Relaxed structures from a DFT study of an O vacancy near the interface of HfO2/SiO2 on Si(001)

They can include metastable forms and reference structures, such as a clean host or a free molecule. Learned potentials proposed many of the starting structures, and made any amorphous part.

A periodic cell (H4Hf33O129Si122, charge +1, net moment 1 μB), relaxed in r2SCAN:
288
Lattice="10.8885 0 0 0 10.8885 0 1.0762 -0.3654 37.9438" pbc="T T T"
O 2.919 2.709 0.131
O 8.417 8.139 0.21
Si 4.092 3.842 0.279
Si 2.067 7.039 0.349
Si 9.565 9.295 0.292
Si 1.671 1.703 0.446
Si 4.172 9.367 0.4
Si 7.579 1.808 0.587
Si 9.265 3.572 0.631
Si 7.331 6.978 0.575
Si 2.913 0.03 1.624
Si 0.329 8.144 1.553
Si 8.554 0.029 1.728
Si 5.741 2.789 1.659
Si 3.09 5.458 1.704
Si 5.703 8.191 1.742
Si 0.181 2.751 1.872
Si 8.42 5.38 1.852
Si 4.347 1.375 2.982
Si 9.883 6.801 3.031
Si 1.611 9.524 3.013
Si 1.633 4.157 3.075
Si 4.407 6.797 3.121
Si 7.102 9.574 3.05
Si 9.852 1.294 3.213
Si 6.996 4.103 3.174
Si 5.701 0.027 4.393
Si 2.998 2.735 4.379
Si 2.986 8.181 4.396
Si 8.472 8.169 4.377
Si 8.415 2.704 4.456
Si 0.299 5.486 4.462
Si 5.707 5.468 4.538
Si 0.325 10.83 4.502
Si 1.67 1.373 5.793
Si 7.046 1.362 5.795
Si 4.314 4.08 5.807
Si 9.798 4.094 5.785
Si 1.643 6.846 5.801
Si 7.119 6.839 5.808
Si 4.351 9.543 5.77
Si 9.798 9.499 5.806
Si 8.424 -0.003 7.126
Si 0.274 2.727 7.139
Si 5.696 2.73 7.145
Si 2.977 5.468 7.149
Si 5.724 8.192 7.146
Si 3.011 0.018 7.164
Si 8.451 5.452 7.168
Si 0.266 8.158 7.171
Si 4.369 1.382 8.529
Si 9.774 1.364 8.486
Si 1.618 4.116 8.5
Si 7.054 4.086 8.504
Si 4.354 6.812 8.504
Si 9.798 6.811 8.544
Si 1.625 9.532 8.506
Si 7.084 9.55 8.513
Si 11.11 -0.02 9.84
Si 3.007 2.784 9.845
Si 5.745 0.028 9.874
Si 8.398 2.709 9.857
Si 5.703 5.447 9.872
Si 11.149 5.444 9.89
Si 3.002 8.182 9.863
Si 8.421 8.179 9.886
Si 1.612 1.383 11.084
Si 9.729 4.09 11.2
Si 1.631 6.824 11.224
Si 7.038 6.822 11.232
Si 4.399 9.544 11.202
Si 7.074 1.363 11.294
Si 4.365 4.107 11.281
Si 9.755 9.54 11.278
Si 3.014 0.09 12.415
Si 11.102 2.659 12.435
Si 3.007 5.516 12.61
Si 8.386 5.467 12.584
Si 5.72 8.189 12.634
Si 11.154 8.174 12.59
Si 8.371 -0.036 12.704
Si 5.722 2.73 12.668
Si 1.563 4.046 13.714
Si 1.709 9.613 13.756
Si 4.322 1.318 13.949
Si 9.823 1.333 13.933
Si 9.772 6.821 13.948
Si 7.052 4.131 14.033
Si 4.287 6.931 14.047
Si 7.033 9.491 14.161
Si 2.652 2.52 15.068
Si 10.977 5.186 15.085
Si 0.591 0.19 15.168
Si 8.765 2.98 15.19
Si 3.311 8.778 15.237
Si 5.879 5.777 15.306
Si 5.129 10.404 15.26
Si 8.263 7.855 15.459
O 1.605 1.39 15.627
O 9.886 4.085 15.702
O 7.089 6.768 15.784
H 0.884 5.808 16.169
O 3.063 3.355 16.405
O 8.192 2.204 16.515
O 11.218 10.248 16.566
H 5.411 -0.056 16.661
O 5.111 5.427 16.706
O 2.512 8.65 16.704
O 8.923 8.132 16.951
Si 1.297 9.361 17.536
Si 2.586 3.404 17.946
O 6.468 3.573 17.886
Si 7.851 2.74 17.997
O 10.024 5.933 17.975
O 1.06 3.991 18.085
Si 5.299 4.668 18.104
Si 9.791 7.524 18.184
O 11.234 8.255 18.242
O 9.208 3.495 18.52
O 2.677 1.918 18.558
O 3.817 4.234 18.636
Si 10.49 4.516 18.628
O 1.966 10.269 18.703
O 7.431 1.528 18.958
O 5.923 5.596 19.284
Si 2.053 0.784 19.5
O 8.997 7.751 19.62
O 11.436 1.308 19.859
O 6.642 10.099 19.964
Si 7.512 0.57 20.234
O 10.702 4.783 20.207
O 9.106 0.278 20.432
Si 6.332 5.208 20.796
O 2.905 0.62 20.865
Si 10.373 1.063 21.022
O 7.779 4.571 21.105
Si 9.159 8.011 21.21
Hf 5.955 8.824 21.273
O 5.233 4.174 21.433
O 6.307 6.678 21.509
O 7.05 1.236 21.629
O 10.301 8.997 21.6
O 3.208 5.789 21.663
Hf 9.681 4.497 21.793
O 9.997 2.444 21.876
O 4.106 8.266 21.908
O 7.8 8.575 22.024
O 9.29 6.608 22.081
O 1.502 7.733 22.136
O 2.785 3.183 22.165
Si 3.839 4.393 22.185
O 11.044 0.324 22.307
Si 2.963 7.216 22.364
O 5.371 10.293 22.552
Hf 3.085 1.071 22.767
O 11.235 4.848 23.137
Hf 11.538 9.273 23.104
Hf 7.522 6.645 23.298
O 2.545 9.992 23.281
Hf 6.53 0.884 23.5
O 4.851 1.986 23.555
O 1.54 1.856 23.74
O 3.793 4.621 23.85
O 6.409 5.025 23.831
Hf 10.385 1.585 23.912
O 8.802 4.895 23.946
O 8.357 2.024 23.993
O 3.284 7.23 24.044
O 5.829 7.629 24.048
Hf 4.398 9.216 24.093
Hf 1.79 3.867 24.159
O 11.4 7.867 24.644
Hf 10.369 6.069 24.704
O 10.571 10.646 24.702
O 8.663 7.486 24.757
O 6.161 10.186 24.873
O 3.662 0.383 25.048
Hf 7.459 3.641 25.005
Hf 4.981 5.956 24.982
O 10.935 3.106 25.245
O 6.526 1.709 25.529
O 1.309 5.518 25.459
Hf 4.481 2.241 25.681
O 2.658 3.053 25.893
O 5.533 4.047 25.96
Hf 2.087 7.36 25.985
O 3.652 8.813 26.007
O 6.635 6.312 26.332
O 3.688 6.076 26.506
O 8.544 9.816 26.49
O 9.702 6.028 26.586
Hf 6.772 -0.18 26.719
Hf 8.233 7.631 26.732
Hf 10.466 10.461 26.741
O 1.389 0.812 26.823
O 1.218 9.159 26.845
O 7.939 3.795 26.911
Hf 2.965 10.519 26.868
O 9.86 1.486 27.029
Hf 0.879 2.751 27.129
O 4.622 0.957 27.343
O 6.437 8.871 27.524
Hf 6.443 4.947 27.884
O 9.906 7.988 27.973
O 1.822 6.919 28.061
O 7.197 1.175 28.187
O 10.331 3.953 28.195
O 2.184 3.821 28.303
Hf 8.819 2.535 28.359
O 4.826 3.737 28.498
Hf 3.305 5.514 28.471
O 7.951 6.22 28.565
Hf 9.877 5.899 28.708
O 5.157 6.44 28.832
O 2.705 9.749 28.833
O 10.57 10.366 28.846
Hf 11.647 8.551 28.939
Hf 5.52 1.925 29.185
O 0.872 1.891 29.336
Hf 5.714 8.37 29.326
O 7.232 3.487 29.4
O 5.342 10.51 29.646
O 3.657 1.539 29.904
O 10.863 7.046 30.147
Hf 2.29 3.018 30.177
O 9.225 1.896 30.269
O 2.741 5.221 30.346
O 7.322 8.355 30.4
Hf 10.834 0.504 30.547
Hf 3.53 10.394 30.484
O 9.462 4.634 30.745
O 4.337 8.465 30.811
O 0.891 9.386 30.855
O 5.797 2.55 31.238
Hf 7.868 3.191 31.368
O 1.839 0.875 31.626
O 0.977 3.695 31.625
O 3.472 3.522 32.017
Si 10.496 4.481 31.959
Si 7.405 8.417 31.983
O 9.693 -0.135 32.117
O 7.178 4.938 32.133
Hf 11.157 7.912 32.117
O 2.175 7.356 32.335
Hf 2.342 5.279 32.396
Si 4.75 2.678 32.501
O 8.58 7.353 32.472
O 7.777 1.647 32.598
O 11.099 5.845 32.589
O 3.176 9.841 32.623
O 7.281 9.877 32.572
O 6.223 7.424 32.725
O 4.166 1.184 32.822
Hf 4.044 7.945 32.855
Si 8.349 0.198 32.951
Si 2.698 0.469 32.974
Si 7.411 6.213 33.016
O 9.766 3.589 33.129
O 5.394 3.349 33.831
O 10.972 8.836 33.852
O 2.527 5.195 34.348
O 1.954 0.673 34.357
O 7.614 5.873 34.546
O 8.38 0.122 34.575
O 3.755 7.449 34.725
Si 10.086 3.411 34.779
O 11.58 2.789 35.067
O 3.525 2.471 35.332
O 8.822 2.579 35.305
Si 5.141 2.797 35.361
O 9.944 4.899 35.388
Si 2.631 6.44 35.379
O 9.482 7.458 35.415
Si 10.894 8.258 35.364
O 6.26 1.592 35.469
Si 2.015 1.865 35.477
O 1.225 7.221 35.511
Si 7.868 1.286 35.586
Si 8.805 6.03 35.65
O 5.467 3.797 36.606
O 10.953 9.281 36.639
O 1.925 1.198 36.943
O 2.902 5.883 36.873
O 8.195 0.808 37.077
O 8.056 5.911 37.066
H 5.894 9.585 37.136
H 10.84 3.611 37.245
O 4.165 7.871 37.839

A periodic cell (H4Hf33O129Si122, charge +2), relaxed in r2SCAN:
288
Lattice="10.8885 0 0 0 10.8885 0 1.0762 -0.3654 37.9438" pbc="T T T"
O 2.926 2.715 0.103
O 8.434 8.136 0.162
Si 4.104 3.841 0.285
Si 9.597 9.275 0.268
Si 2.086 7.042 0.355
Si 4.179 9.377 0.397
Si 1.674 1.723 0.457
Si 7.584 1.8 0.583
Si 9.265 3.574 0.624
Si 7.33 7.003 0.575
Si 2.916 0.037 1.617
Si 0.343 8.138 1.554
Si 8.579 0.023 1.704
Si 5.751 2.785 1.659
Si 3.105 5.459 1.704
Si 5.712 8.213 1.746
Si 8.419 5.389 1.835
Si 0.185 2.769 1.877
Si 4.352 1.377 2.98
Si 9.886 6.8 3.025
Si 1.62 9.529 3.009
Si 7.122 9.585 3.046
Si 1.643 4.168 3.079
Si 4.42 6.805 3.119
Si 9.861 1.295 3.203
Si 7.004 4.109 3.166
Si 5.714 0.034 4.388
Si 3.006 2.74 4.378
Si 8.423 2.707 4.446
Si 2.997 8.187 4.392
Si 8.482 8.173 4.374
Si 0.306 5.494 4.462
Si 5.718 5.472 4.534
Si 0.333 10.834 4.497
Si 1.679 1.376 5.789
Si 7.055 1.371 5.791
Si 4.324 4.086 5.804
Si 9.807 4.095 5.78
Si 7.129 6.843 5.804
Si 1.652 6.854 5.798
Si 4.364 9.547 5.765
Si 9.808 9.504 5.803
Si 8.433 0.003 7.12
Si 0.284 2.73 7.136
Si 5.705 2.737 7.142
Si 2.986 5.474 7.144
Si 5.734 8.195 7.142
Si 3.023 0.022 7.159
Si 8.461 5.455 7.164
Si 0.276 8.165 7.169
Si 4.379 1.387 8.525
Si 9.784 1.368 8.483
Si 1.628 4.121 8.495
Si 7.064 4.092 8.501
Si 4.363 6.816 8.499
Si 9.809 6.815 8.539
Si 1.636 9.538 8.502
Si 7.094 9.555 8.508
Si 11.12 -0.015 9.836
Si 3.017 2.789 9.84
Si 5.755 0.032 9.87
Si 8.407 2.714 9.854
Si 11.16 5.449 9.885
Si 5.713 5.452 9.868
Si 3.012 8.186 9.86
Si 8.431 8.185 9.881
Si 1.622 1.388 11.079
Si 9.74 4.095 11.195
Si 1.641 6.828 11.221
Si 7.048 6.829 11.226
Si 4.41 9.547 11.199
Si 7.084 1.367 11.289
Si 4.375 4.111 11.276
Si 9.764 9.544 11.274
Si 3.024 0.095 12.411
Si 11.112 2.664 12.43
Si 3.017 5.519 12.606
Si 8.398 5.476 12.575
Si 5.731 8.192 12.631
Si 11.164 8.179 12.586
Si 8.381 -0.031 12.7
Si 5.731 2.733 12.662
Si 1.573 4.05 13.71
Si 1.719 9.617 13.752
Si 4.332 1.322 13.945
Si 9.834 1.339 13.928
Si 9.782 6.827 13.946
Si 7.065 4.138 14.02
Si 4.298 6.931 14.044
Si 7.042 9.496 14.158
Si 2.661 2.522 15.061
Si 10.987 5.191 15.082
Si 0.602 0.195 15.163
Si 8.777 2.991 15.178
Si 3.321 8.778 15.231
Si 5.894 5.778 15.299
Si 5.137 10.407 15.257
Si 8.269 7.86 15.456
O 1.615 1.393 15.631
O 9.897 4.091 15.708
O 7.098 6.772 15.787
H 0.892 5.812 16.168
O 3.073 3.357 16.402
O 8.191 2.221 16.503
O 11.226 10.251 16.564
H 5.417 -0.054 16.66
O 5.136 5.411 16.704
O 2.52 8.645 16.701
O 8.926 8.135 16.956
Si 1.305 9.357 17.525
Si 2.593 3.405 17.937
O 6.468 3.552 17.931
Si 7.861 2.734 17.99
O 10.029 5.933 17.978
O 1.066 3.988 18.087
Si 5.304 4.659 18.104
Si 9.8 7.525 18.178
O 11.24 8.257 18.244
O 9.212 3.493 18.528
O 2.684 1.921 18.558
O 3.818 4.237 18.638
Si 10.496 4.513 18.616
O 1.974 10.262 18.7
O 7.474 1.499 18.939
O 5.92 5.592 19.292
Si 2.056 0.781 19.483
O 9.012 7.742 19.628
O 11.438 1.302 19.853
O 6.657 10.086 19.962
Si 7.525 0.56 20.223
O 10.705 4.778 20.203
O 9.112 0.259 20.466
Si 6.323 5.192 20.799
O 2.903 0.619 20.859
Si 10.387 1.053 21.02
O 7.774 4.572 21.133
Si 9.162 7.998 21.214
Hf 5.958 8.803 21.246
O 5.231 4.154 21.444
O 6.286 6.658 21.526
O 7.043 1.241 21.609
O 10.287 8.994 21.633
O 3.209 5.774 21.683
Hf 9.687 4.491 21.778
O 10.007 2.433 21.882
O 4.113 8.254 21.946
O 7.79 8.547 22.021
O 9.3 6.599 22.099
O 1.505 7.725 22.146
O 2.766 3.18 22.174
Si 3.837 4.374 22.194
O 11.076 0.324 22.309
Si 2.963 7.2 22.378
O 5.395 10.268 22.539
Hf 3.063 1.067 22.751
O 11.229 4.843 23.147
Hf 0.656 9.266 23.108
Hf 7.516 6.623 23.29
O 2.553 9.986 23.288
Hf 6.524 0.882 23.471
O 4.84 1.973 23.533
O 1.539 1.856 23.766
Hf 10.384 1.583 23.898
O 3.796 4.589 23.869
O 6.402 5.009 23.858
O 8.355 2.014 23.996
O 8.797 4.885 23.961
O 3.277 7.201 24.061
O 5.828 7.606 24.07
Hf 4.411 9.195 24.074
Hf 1.782 3.865 24.164
Hf 10.361 6.066 24.701
O 11.398 7.863 24.654
O 10.567 10.648 24.713
O 8.647 7.472 24.766
O 6.16 10.183 24.864
O 3.659 0.393 25.047
Hf 7.463 3.631 25.01
Hf 4.974 5.945 24.998
O 10.917 3.1 25.254
O 6.513 1.71 25.518
O 1.298 5.513 25.472
Hf 4.471 2.255 25.651
O 2.644 3.056 25.92
O 5.531 4.045 25.994
Hf 2.084 7.352 25.983
O 3.64 8.81 25.992
O 6.612 6.327 26.368
O 3.683 6.063 26.536
O 8.55 9.8 26.504
O 9.694 6.03 26.596
Hf 6.787 -0.17 26.692
Hf 8.229 7.619 26.736
Hf 10.467 10.463 26.738
O 1.379 0.812 26.845
Hf 2.974 10.531 26.835
O 7.923 3.798 26.927
O 1.21 9.155 26.852
O 9.849 1.479 27.056
Hf 0.864 2.757 27.12
O 4.606 0.986 27.339
O 6.407 8.91 27.534
Hf 6.427 4.953 27.899
O 9.911 7.973 28.001
O 1.813 6.906 28.078
O 7.18 1.17 28.193
O 10.315 3.956 28.212
O 2.14 3.854 28.334
Hf 8.799 2.545 28.36
O 4.796 3.767 28.539
Hf 3.31 5.518 28.491
O 7.952 6.2 28.578
Hf 9.874 5.908 28.713
O 2.766 9.708 28.788
O 5.13 6.481 28.865
Hf 11.674 8.548 28.922
O 10.576 10.344 28.886
Hf 5.495 1.904 29.173
O 0.853 1.883 29.339
Hf 5.645 8.432 29.314
O 7.206 3.471 29.413
O 5.284 10.553 29.677
O 3.61 1.534 29.886
Hf 2.267 2.997 30.158
O 10.883 7.072 30.188
O 9.226 1.909 30.28
O 2.787 5.215 30.42
O 7.252 8.353 30.38
Hf 10.79 0.524 30.546
Hf 3.434 10.412 30.477
O 9.42 4.665 30.759
O 1.088 9.371 30.849
O 4.313 8.536 30.885
O 5.758 2.54 31.239
Hf 7.824 3.188 31.376
O 1.82 0.885 31.64
O 0.92 3.669 31.626
O 3.42 3.451 32.049
Si 10.444 4.486 31.966
Si 7.351 8.388 31.963
O 9.666 -0.182 32.095
O 7.092 4.919 32.142
Hf 11.334 7.894 32.087
O 2.375 7.219 32.329
Hf 2.271 5.133 32.401
Si 4.744 2.652 32.518
O 8.491 7.307 32.454
O 7.758 1.612 32.562
O 11.137 5.825 32.595
O 7.242 9.844 32.571
O 6.129 7.416 32.717
O 3.119 9.879 32.744
O 4.161 1.16 32.843
Si 8.322 0.163 32.939
Hf 4.033 8.149 32.922
Si 2.657 0.539 33.01
Si 7.336 6.199 33.021
O 9.718 3.615 33.14
O 5.386 3.346 33.829
O 11.039 8.791 33.804
O 2.776 5.245 34.282
O 1.889 0.747 34.367
O 8.355 0.108 34.559
O 7.544 5.884 34.553
Si 10.05 3.433 34.798
O 3.745 7.561 34.751
O 11.582 2.881 35.053
O 3.511 2.5 35.318
O 8.813 2.554 35.293
O 9.463 7.465 35.347
Si 10.91 8.2 35.324
Si 5.136 2.804 35.374
O 9.878 4.917 35.391
Si 2.683 6.458 35.369
O 1.202 7.097 35.39
O 6.244 1.585 35.454
Si 1.992 1.927 35.503
Si 7.851 1.268 35.587
Si 8.749 6.061 35.645
O 5.479 3.805 36.602
O 11.028 9.207 36.597
O 2.921 5.902 36.855
O 1.902 1.244 36.951
O 8.186 0.795 37.071
O 8.009 5.964 37.058
H 5.898 9.588 37.125
H 10.838 3.603 37.232
O 4.179 7.873 37.828

A periodic cell (H4Hf33O129Si122, charge +2), relaxed in r2SCAN:
288
Lattice="10.8885 0 0 0 10.8885 0 1.0762 -0.3654 37.9438" pbc="T T T"
O 2.96 2.687 0.081
O 8.464 8.11 0.17
Si 4.137 3.814 0.272
Si 2.165 7.052 0.278
Si 9.638 9.237 0.272
Si 1.704 1.701 0.447
Si 4.258 9.407 0.416
Si 7.608 1.771 0.577
Si 9.289 3.55 0.616
Si 7.359 6.982 0.588
Si 0.399 8.104 1.525
Si 2.952 0.033 1.624
Si 8.617 -0.002 1.695
Si 5.783 2.766 1.654
Si 3.127 5.443 1.655
Si 8.454 5.365 1.834
Si 5.756 8.206 1.76
Si 0.214 2.75 1.864
Si 4.383 1.371 2.985
Si 9.93 6.779 3.01
Si 1.655 9.507 2.994
Si 1.672 4.159 3.056
Si 4.437 6.789 3.094
Si 7.166 9.572 3.053
Si 9.891 1.278 3.193
Si 7.033 4.09 3.162
Si 5.746 0.02 4.385
Si 3.034 2.736 4.369
Si 8.452 2.687 4.44
Si 3.024 8.168 4.382
Si 8.525 8.155 4.366
Si 0.339 5.475 4.453
Si 5.736 5.457 4.516
Si 0.362 10.813 4.483
Si 1.705 1.363 5.774
Si 7.083 1.356 5.789
Si 4.35 4.076 5.798
Si 9.835 4.079 5.77
Si 1.68 6.838 5.791
Si 7.155 6.827 5.787
Si 4.393 9.53 5.755
Si 9.84 9.488 5.798
Si 3.048 0.007 7.146
Si 8.46 -0.015 7.114
Si 0.309 2.712 7.126
Si 5.73 2.723 7.135
Si 3.011 5.461 7.14
Si 5.762 8.179 7.131
Si 8.484 5.438 7.151
Si 0.304 8.148 7.164
Si 4.401 1.373 8.516
Si 9.808 1.353 8.477
Si 1.65 4.105 8.486
Si 7.087 4.079 8.493
Si 4.389 6.804 8.493
Si 9.829 6.8 8.529
Si 1.662 9.525 8.495
Si 7.118 9.539 8.5
Si 11.143 -0.031 9.83
Si 8.428 2.699 9.846
Si 3.038 2.773 9.833
Si 5.776 0.017 9.861
Si 0.29 5.433 9.876
Si 5.735 5.438 9.862
Si 3.035 8.174 9.854
Si 8.452 8.169 9.874
Si 1.641 1.375 11.074
Si 9.757 4.082 11.188
Si 1.659 6.814 11.211
Si 7.067 6.815 11.222
Si 4.429 9.536 11.193
Si 7.101 1.353 11.281
Si 4.393 4.098 11.27
Si 9.784 9.529 11.267
Si 3.043 0.082 12.406
Si 11.126 2.65 12.423
Si 3.033 5.506 12.599
Si 8.415 5.462 12.572
Si 5.747 8.179 12.625
Si 11.181 8.162 12.58
Si 8.397 -0.046 12.692
Si 5.748 2.72 12.656
Si 1.584 4.038 13.702
Si 1.734 9.603 13.743
Si 4.347 1.313 13.943
Si 9.845 1.326 13.921
Si 9.796 6.815 13.944
Si 7.078 4.125 14.018
Si 4.311 6.921 14.038
Si 7.056 9.483 14.151
Si 2.67 2.511 15.056
Si 10.998 5.175 15.078
Si 0.613 0.18 15.151
Si 8.787 2.974 15.178
Si 3.334 8.769 15.227
Si 5.904 5.766 15.295
Si 5.152 10.396 15.252
Si 8.279 7.849 15.453
O 1.628 1.377 15.621
O 9.908 4.074 15.703
O 7.109 6.759 15.782
H 0.902 5.793 16.166
O 3.065 3.353 16.398
O 8.201 2.204 16.504
O 11.231 10.236 16.55
H 5.436 -0.066 16.654
O 5.139 5.403 16.698
O 2.53 8.64 16.697
O 8.928 8.13 16.955
Si 1.309 9.348 17.517
Si 2.584 3.401 17.933
O 6.461 3.534 17.913
Si 7.858 2.722 17.987
O 10.024 5.928 17.978
O 1.059 3.986 18.09
Si 5.302 4.645 18.096
Si 9.802 7.522 18.178
O 11.247 8.246 18.236
O 9.201 3.49 18.527
O 2.67 1.917 18.552
O 3.815 4.229 18.63
Si 10.487 4.509 18.619
O 1.967 10.259 18.694
O 7.47 1.494 18.946
O 5.92 5.571 19.287
Si 2.039 0.778 19.477
O 9.021 7.747 19.63
O 11.417 1.295 19.843
O 6.64 10.087 19.974
Si 7.508 0.561 20.236
O 10.689 4.773 20.207
O 9.094 0.26 20.491
Si 6.299 5.184 20.802
O 2.884 0.62 20.853
Si 10.378 1.054 21.024
O 7.751 4.571 21.151
Si 9.149 7.999 21.22
Hf 5.932 8.799 21.252
O 5.198 4.151 21.442
O 6.254 6.653 21.522
O 7.014 1.245 21.616
O 3.18 5.779 21.689
O 10.257 9.007 21.659
Hf 9.669 4.491 21.783
O 9.994 2.433 21.887
O 4.085 8.256 21.947
O 7.767 8.534 22.015
O 9.288 6.598 22.1
O 2.733 3.181 22.171
Si 3.804 4.374 22.192
O 1.477 7.728 22.16
O 11.093 0.338 22.306
Si 2.937 7.204 22.385
O 5.386 10.255 22.552
Hf 3.024 1.071 22.746
Hf 11.525 9.277 23.121
O 11.207 4.843 23.154
Hf 7.491 6.617 23.282
O 2.54 9.99 23.296
Hf 6.497 0.879 23.479
O 4.797 1.951 23.54
O 1.523 1.866 23.79
Hf 10.366 1.592 23.905
O 3.769 4.586 23.869
O 6.376 5.005 23.855
O 8.333 2.01 24.002
O 8.772 4.884 23.96
O 3.253 7.206 24.07
O 5.804 7.604 24.066
Hf 4.387 9.197 24.091
Hf 1.759 3.874 24.182
O 10.552 -0.234 24.704
Hf 10.334 6.074 24.699
O 11.373 7.874 24.67
O 8.62 7.475 24.756
O 6.123 10.182 24.881
Hf 7.438 3.628 25.013
Hf 4.951 5.942 24.994
O 3.621 0.385 25.09
O 10.895 3.105 25.266
O 6.481 1.709 25.519
O 1.269 5.522 25.48
Hf 4.436 2.242 25.664
O 2.619 3.074 25.948
O 5.506 4.041 25.989
Hf 2.057 7.36 25.997
O 3.623 8.807 26.019
O 6.585 6.324 26.357
O 3.656 6.053 26.538
O 8.524 9.812 26.484
O 9.656 6.022 26.586
Hf 6.761 -0.176 26.706
Hf 8.196 7.628 26.725
Hf 10.444 10.468 26.737
O 1.361 0.814 26.858
O 7.9 3.794 26.93
O 1.193 9.16 26.87
Hf 2.947 10.522 26.88
O 9.827 1.486 27.048
Hf 0.838 2.754 27.136
O 4.578 0.995 27.361
O 6.416 8.89 27.543
Hf 6.401 4.95 27.886
O 9.876 7.975 27.978
O 1.79 6.91 28.087
O 7.155 1.178 28.188
O 10.287 3.948 28.216
Hf 8.775 2.533 28.371
O 2.103 3.848 28.389
O 4.765 3.77 28.523
Hf 3.279 5.512 28.476
O 7.908 6.213 28.573
Hf 9.829 5.895 28.695
O 5.101 6.465 28.862
Hf 11.61 8.545 28.938
O 2.698 9.715 28.865
O 10.519 10.355 28.85
Hf 5.474 1.933 29.168
Hf 5.661 8.391 29.33
O 11.699 1.865 29.357
O 7.173 3.473 29.411
O 5.303 10.531 29.649
O 3.607 1.535 29.911
Hf 2.217 2.953 30.195
O 10.813 7.028 30.158
O 9.173 1.894 30.287
O 2.784 5.272 30.441
O 7.248 8.321 30.42
Hf 3.506 10.408 30.5
Hf 10.742 0.477 30.557
O 9.382 4.641 30.778
O 4.364 8.516 30.918
O 11.716 9.388 30.861
O 5.709 2.575 31.235
Hf 7.788 3.18 31.381
O 1.762 0.894 31.639
O 0.908 3.713 31.621
Si 10.411 4.474 31.983
Si 7.274 8.385 32.008
O 9.57 -0.221 32.085
O 3.366 3.497 32.111
Hf 11.089 7.914 32.082
O 7.096 4.917 32.166
O 2.156 7.34 32.165
Hf 2.243 5.247 32.327
Si 4.694 2.667 32.52
O 8.465 7.34 32.503
O 7.696 1.609 32.575
O 11.078 5.819 32.631
O 7.139 9.849 32.587
O 3.09 9.856 32.632
O 4.113 1.162 32.803
O 6.093 7.38 32.76
Si 8.243 0.15 32.939
Hf 3.887 8.014 32.913
Si 2.626 0.493 32.984
O 9.714 3.567 33.147
Si 7.315 6.194 33.055
O 5.383 3.322 33.827
O 10.985 8.814 33.824
O 3.301 5.91 33.939
O 1.905 0.702 34.371
O 8.314 0.078 34.558
O 7.547 5.865 34.58
Si 10.05 3.39 34.798
O 3.621 8.168 34.863
O 11.598 2.861 35.038
O 3.495 2.534 35.303
O 8.823 2.507 35.305
Si 2.827 6.803 35.296
O 1.228 7.047 35.277
Si 10.928 8.167 35.314
Si 5.135 2.793 35.37
O 9.877 4.869 35.401
O 9.495 7.413 35.374
O 6.232 1.568 35.471
Si 2.002 1.892 35.491
Si 7.837 1.236 35.595
Si 8.76 6.02 35.665
O 5.493 3.797 36.592
O 11.091 9.143 36.603
O 3.088 6.043 36.684
O 1.928 1.217 36.944
O 8.184 0.761 37.076
O 8.025 5.933 37.08
H 10.864 3.579 37.225
H 5.986 9.624 37.154
O 4.267 7.899 37.85
